r²SCAN+U gives iron phosphate (C2) a calculated density of 2.55 g/cm3 and an energy above the convex hull of competing phases of 322 meV per atom. As measured, FePO4 (phase not stated) has a density of 3.04 g/cm³.
r²SCAN+U predicts that Cu4FeGaRh4O11 (P3m1) has a calculated density of 6.65 g/cm3 and an energy above the convex hull of competing phases of 29 meV per atom.
r²SCAN+rVV10 gives Mg2VSe4F (C2/m) a calculated density of 4.80 g/cm3, an energy above the convex hull of competing phases of 120 meV per atom, a cohesive energy of 4.02 eV atom⁻¹ and an electronic density of states at the Fermi level N(EF) of 0.21 per eV per atom.
DFT-r2SCAN predicts that SrSc2IrO6 (P1) has a calculated density of 6.40 g/cm3, an energy above the convex hull of competing phases of 82 meV per atom, a cohesive energy of 6.19 eV atom⁻¹ and an electronic density of states at the Fermi level N(EF) of 0.07 per eV per atom.
DFT-r2SCAN predicts that Co4Ni5 (I4/mmm) has a calculated density of 9.23 g/cm3, an energy above the convex hull of competing phases of 25 meV per atom, a cohesive energy of 4.68 eV atom⁻¹ and an electronic density of states at the Fermi level N(EF) of 1.11 per eV per atom.
r²SCAN+rVV10 predicts that Y2TaPdS6 (P2_1/c) has a calculated density of 5.53 g/cm3, an energy above the convex hull of competing phases of 98 meV per atom, a cohesive energy of 5.57 eV atom⁻¹ and an electronic density of states at the Fermi level N(EF) of 0.25 per eV per atom.
r²SCAN+rVV10 gives Sn4SeS3 (R3) a calculated density of 5.15 g/cm3, an energy above the convex hull of competing phases of 50 meV per atom and a cohesive energy of 3.69 eV atom⁻¹.
DFT-r2SCAN gives NbTcP2 (P-6m2) a calculated density of 7.07 g/cm3, an energy above the convex hull of competing phases of 89 meV per atom, a cohesive energy of 5.64 eV atom⁻¹ and an electronic density of states at the Fermi level N(EF) of 0.51 per eV per atom.
r²SCAN+rVV10 predicts that Fe2Au5As3 (Pm) has a calculated density of 13.38 g/cm3, an energy above the convex hull of competing phases of 89 meV per atom, a cohesive energy of 3.80 eV atom⁻¹ and an electronic density of states at the Fermi level N(EF) of 0.29 per eV per atom.
DFT-r2SCAN gives BaMn2O6 (P4/mmm) a calculated density of 5.21 g/cm3, an energy above the convex hull of competing phases of 440 meV per atom, a cohesive energy of 4.52 eV atom⁻¹ and an electronic density of states at the Fermi level N(EF) of 0.71 per eV per atom.
r²SCAN+rVV10 predicts that Ta2Se5 (R-3m) has a calculated density of 8.04 g/cm3, an energy above the convex hull of competing phases of 245 meV per atom, a cohesive energy of 4.91 eV atom⁻¹ and an electronic density of states at the Fermi level N(EF) of 0.60 per eV per atom.
DFT-r2SCAN gives K2Ba2GaGe2 (C2/m) a calculated density of 3.56 g/cm3, an energy above the convex hull of competing phases of 97 meV per atom, a cohesive energy of 2.73 eV atom⁻¹ and an electronic density of states at the Fermi level N(EF) of 0.72 per eV per atom.
r²SCAN+rVV10 predicts that RuPd3P5 (P2_1/c) has a calculated density of 6.78 g/cm3, an energy above the convex hull of competing phases of 143 meV per atom, a cohesive energy of 4.62 eV atom⁻¹ and an electronic density of states at the Fermi level N(EF) of 0.28 per eV per atom.
r²SCAN+rVV10 gives Mg2Sc2Se5 (C2/m) a calculated density of 4.36 g/cm3, an energy above the convex hull of competing phases of 15 meV per atom and a cohesive energy of 4.58 eV atom⁻¹.
DFT-r2SCAN predicts that AgBS2 (I-42d) has a calculated density of 4.70 g/cm3, an energy above the convex hull of competing phases of 44 meV per atom and a cohesive energy of 4.07 eV atom⁻¹.
r²SCAN+rVV10 gives 1T-titanium ditelluride a calculated density of 6.14 g/cm3, a cohesive energy of 4.14 eV atom⁻¹ and an electronic density of states at the Fermi level N(EF) of 0.416 per eV per atom. Measurements on it find a density of 6.24 g/cm³ and a cohesive energy of 3.84 eV per atom (heats of formation).
DFT-r2SCAN gives FeMo3S8 (Pm) a calculated density of 4.44 g/cm3, an energy above the convex hull of competing phases of 49 meV per atom, a cohesive energy of 4.58 eV atom⁻¹ and an electronic density of states at the Fermi level N(EF) of 0.10 per eV per atom.
DFT-r2SCAN predicts that Tc4Os3Al (Pmma) has a calculated density of 14.51 g/cm3, an energy above the convex hull of competing phases of 95 meV per atom, a cohesive energy of 6.76 eV atom⁻¹ and an electronic density of states at the Fermi level N(EF) of 0.65 per eV per atom.
r²SCAN+U predicts that Cs12Ba6MnMo11O48 (P1) has a calculated density of 4.63 g/cm3 and an energy above the convex hull of competing phases of 2 meV per atom.
r²SCAN+rVV10 predicts that Hg5GaP2O (Pca2_1) has a calculated density of 9.87 g/cm3, an energy above the convex hull of competing phases of 113 meV per atom, a cohesive energy of 2.22 eV atom⁻¹ and an electronic density of states at the Fermi level N(EF) of 0.14 per eV per atom.
r²SCAN+rVV10 gives Cu3Ge2Sb5 (R-3m) a calculated density of 6.68 g/cm3, an energy above the convex hull of competing phases of 38 meV per atom, a cohesive energy of 3.41 eV atom⁻¹ and an electronic density of states at the Fermi level N(EF) of 0.18 per eV per atom.
DFT-r2SCAN gives HfRu5Cu2 (P3) (no spin) a calculated density of 11.87 g/cm3, a cohesive energy of 5.77 eV atom⁻¹ and an electronic density of states at the Fermi level N(EF) of 0.594 per eV per atom.
r²SCAN+rVV10 predicts that AgTlGe2As4 (I-4) has a calculated density of 6.29 g/cm3, an energy above the convex hull of competing phases of 74 meV per atom, a cohesive energy of 3.21 eV atom⁻¹ and an electronic density of states at the Fermi level N(EF) of 0.02 per eV per atom.
DFT-r2SCAN predicts that K2Ba2SCl4 (P2_1/c) has a calculated density of 3.19 g/cm3, an energy above the convex hull of competing phases of 29 meV per atom and a cohesive energy of 4.04 eV atom⁻¹.
DFT-r2SCAN predicts that Fe18Al20Ge (P2/m) has a calculated density of 5.22 g/cm3, an energy above the convex hull of competing phases of 66 meV per atom, a cohesive energy of 4.27 eV atom⁻¹ and an electronic density of states at the Fermi level N(EF) of 0.53 per eV per atom.
r²SCAN+rVV10 gives ZnMn2SiS5 (Cmm2) a calculated density of 3.19 g/cm3, an energy above the convex hull of competing phases of 23 meV per atom and a cohesive energy of 4.15 eV atom⁻¹.
DFT-r2SCAN gives Au2GeMoO6 (C2/m) a calculated density of 7.03 g/cm3, an energy above the convex hull of competing phases of 111 meV per atom and a cohesive energy of 4.63 eV atom⁻¹.
DFT-r2SCAN predicts that PdSc2O4 (P4/ncc) has a calculated density of 5.33 g/cm3, an energy above the convex hull of competing phases of 105 meV per atom and a cohesive energy of 6.18 eV atom⁻¹.
DFT-r2SCAN predicts that Mg3Zn2O5 (Cmcm) has a calculated density of 4.24 g/cm3, an energy above the convex hull of competing phases of 62 meV per atom and a cohesive energy of 4.60 eV atom⁻¹.
OFR2 predicts that B2 PdCu has a calculated density of 10.85 g/cm3 and an electronic density of states at the Fermi level N(EF) of 0.70 per eV per atom.
DFT-r2SCAN predicts that Cu2ZrO3 (Pnna) has a calculated density of 6.14 g/cm3, an energy above the convex hull of competing phases of 137 meV per atom and a cohesive energy of 5.66 eV atom⁻¹.
r²SCAN+rVV10 gives InGaGeTe (Pmma) a calculated density of 5.42 g/cm3, an energy above the convex hull of competing phases of 72 meV per atom, a cohesive energy of 3.21 eV atom⁻¹ and an electronic density of states at the Fermi level N(EF) of 0.04 per eV per atom.